{"formula": "bare (-111)-oriented monoclinic HfO2 surface", "case": "one impact of a neutral 50 eV Xe atom, incident along the normal, aimed at a point 0.1 Å from the highest Hf atom, on a line that passes 1.69 Å from O at the top and 0.10 Å from Hf 0.9 Å below the top, slab at 0 K", "xc": "r²SCAN molecular dynamics", "remark": "not checked against measurements; one trajectory, not a mean", "number of the slab's bonds left broken": 0.00}
{"formula": "reconstructed β-Si3N4(0001) surface, free of adsorbates", "case": "one impact of a neutral 5 eV H atom, incident along the normal, on a line that passes 1.78 Å from N 0.8 Å below the top and 0.46 Å from Si 1.9 Å below the top, slab at 0 K", "xc": "RPBE molecular dynamics", "remark": "not checked against measurements; one trajectory, not a mean", "number of the slab's bonds left broken": 0.00}